La2Y3Ta2O12 (space group C2/m) / PBEsol / polycrystalline transverse sound velocity 3.082 km s⁻¹ / Debye temperature from elastic wave velocities 426.4 K